Simulation summary

At the GGA-PBEsol level, Cs4Na2PAs (space group P-6m2, hexagonal) shows an elastic Debye temperature of 131.6 K.
According to r²SCAN, NbSiP (space group P4/nmm) has a density of states within about 0.2 eV of the Fermi level of 0.224 states/eV per atom.